DFT results

monoclinic VTiO$_4$(001) surface (#12), 12.3 Å film
functional: AM05
work function φ: 5.01 eV

SnVTi$_2$, (110) film, about 12 Å thick (on the ordered crystal's own axes)
functional: BEEF-vdW
remark: doubtful: the cells may be in different spin or electronic states, so their differences needn't come from the stated change
work function φ: 4.61 eV

tetragonal CuNb$_5$(110) surface (#123), 4.7 Å film
functional: hybrid DFT (HSE06)
work function φ: 4.40 eV

CuAu$_2$Ta, (110) film, about 8 Å thick
functional: DFT (r2SCAN)
work function φ: 4.58 eV

hexagonal Au$_2$PdLa$_3$Mg$_3$(10$\bar{1}$0) surface (#189), 6.7 Å film
functional: hybrid DFT (HSE06)
work function φ: 2.74 eV

Ru$_3$Sc$_4$Si, (110) film, about 9 Å thick (on the ordered crystal's own axes), with Ir for the outermost Ru
functional: DFT (r2SCAN)
work function φ: 4.26 eV

trigonal MnAgSe$_2$(10$\bar{1}$0) surface (#164), 6.5 Å film
functional: hybrid DFT (HSE06)
work function φ: 5.76 eV

hexagonal ZnSc$_6$Te$_2$(10$\bar{1}$0) surface (#189), 20.0 Å film
functional: BEEF-vdW
work function φ: 3.63 eV

HfAu5 (C2/m), (100) surface, 13.2 Å film
functional: HSE12s
work function φ: 4.93 eV

rhombohedral Ni$_2$Co$_4$Ir(11$\bar{2}$0) surface (#160), 5.1 Å film
functional: DFT (PBEsol)
work function φ: 4.71 eV

trigonal Y$_3$AsS$_2$(10$\bar{1}$0) surface (#164), 3.4 Å film
functional: vdW-DF2
remark: doubtful
work function φ: 4.24 eV

tetragonal NiCoMn$_2$(100) surface (#119), 7.0 Å film
functional: DFT (PBEsol)
remark: doubtful
work function φ: 4.55 eV

Pd3Au2Al (Cmmm), (010) surface, 18.6 Å film
functional: hybrid DFT (HSE06)
work function φ: 4.86 eV

tetragonal Al$_4$Co$_3$Mn(110) surface (#123), 8.0 Å film
functional: DFT (r2SCAN)
remark: doubtful
work function φ: 4.81 eV

hexagonal Sr$_6$SiSn$_2$(10$\bar{1}$0) surface (#189), 14.9 Å film
functional: HISS
work function φ: 2.31 eV

CuSrBaGe, (11-20) film, about 9 Å thick (on the ordered crystal's own axes), with La for the outermost Ba
functional: SOGGA
work function φ: 2.90 eV

tetragonal RuMo$_2$Ti$_2$(110) surface (#139), 6.5 Å film
functional: DFT (PBEsol)
work function φ: 4.59 eV

monoclinic VB$_3$(001) surface (#12), 11.0 Å film
functional: DFT (PBEsol)
work function φ: 4.45 eV

hexagonal CuCoRu$_2$(11$\bar{2}$0) surface (#187), 7.8 Å film
functional: DFT (LDA)
work function φ: 4.40 eV

ScCo (Pm-3m), (110) surface, 6.5 Å film
functional: r2SCAN+rVV10
work function φ: 4.06 eV

monoclinic Al$_5$Ni$_2$(001) surface (#15), 16.5 Å film
functional: DFT (r2SCAN)
work function φ: 4.46 eV

TiPt2Cu (P4/mmm), (110) surface, 9.1 Å film
functional: TM
work function φ: 4.81 eV

Heusler AlPd$_2$Hf(110) surface (#225), 4.5 Å film
functional: DFT (r2SCAN)
work function φ: 4.09 eV

tetragonal Sn$_4$Rh(001) surface (#142), 17.4 Å film
functional: WC
work function φ: 4.20 eV